Computed values

Task: estimate the HSE06 (relaxed in HSE06) + transition-state theory with r2SCAN prefactors result for interstitial H in amorphous In-Ga-Sn oxide (In:Ga:Sn = 4:1:1) (155-atom sample no. 6) (remark: a learned potential made the glass; the activation energy is too high, to judge by measurements on In-Ga-Zn oxides).
Answer: log10 of the defect's diffusivity in cm²/s (charge +1, at 100 °C) -21.5, log10 of the defect's diffusivity in cm²/s (charge +1, at 200 °C) -17.1, log10 of the defect's diffusivity in cm²/s (charge +1, at 300 °C) -14.3 and log10 of the defect's diffusivity in cm²/s (charge +1, at 400 °C) -12.3

Q: What does LC-ωPBE-D3(BJ)/SMD//B3LYP-D4 give for the cleavage of the Ti–O bond by aqueous OH⁻ in the Ti(OH)3-OTi(OH)3 cluster model of TiO2 (no additional explicit H2O molecules, 1 mol/L etchant, hydrolytic route) (remark: this method missed its lab check; includes the metal's uptake of water; the metal may hold too few waters; with so few waters the separated reactants lie too high, so the etchant seems too reactive; forms with a further bridge, which can be much lower, were left out)?
A: The Gibbs energy of the reactant complex relative to the separated reactants (25 °C) is -89.6 kJ/mol, the Gibbs energy of the transition state relative to the separated reactants (Ti-O breaks, 25 °C) is -56.6 kJ/mol and the Gibbs energy of the product complex relative to the separated reactants (25 °C) is -69.8 kJ/mol.

Task: estimate the rev-vdW-DF2 result for the reaction Pt(acac)2(g) + 16 N2O(g) → Pt(s) + 10 CO2(g) + 7 H2(g) + 16 N2(g) (acac: acetylacetonate) (remark: this method missed its lab check, putting depositions too far uphill).
Answer: electronic reaction energy -35.65 eV, reaction free energy with each gas at 1 bar (200 °C) -48.22 eV, reaction free energy with each gas at 1 bar (300 °C) -50.40 eV and reaction free energy with each gas at 1 bar (400 °C) -52.63 eV

Task: estimate the HSE06 result for a near-interfacial V_Si center in a Si3N4-on-Si(111) stack (4.6 Å into the Si from interface 1, Si coordination 4) (remark: one site in one model; this method missed its lab check).
Answer: isotropic Si-29 hyperfine coupling of the atom with the most spin (charge state +1) -163.0 MHz